Simulation summary

| Crystal | Symmetry | System | Method | Remark | Formation enthalpy [eV] |
|---|---|---|---|---|---|
| ZrTi3N4 | Pm-3m | neutral Zr vacancy, Zr-rich | DFT-r2SCAN | - | 3.3 |
| Al7GaO12 | R-3 | neutral vacancy on the Ga sublattice (V_{Ga}), Ga-rich | DFT-r2SCAN | - | 9.8 |
| Cu3Sn | P6_3/mmc | neutral vacancy on the Sn sublattice (V_{Sn}), Sn-rich | DFT-r2SCAN | ends as Cu on Sn's site beside a vacancy of Cu | 0.9 |
| bismuth tetratitanate | C2/c | neutral vacancy on the Bi sublattice (V_{Bi}), Bi-rich | DFT-r2SCAN | - | 5.8 |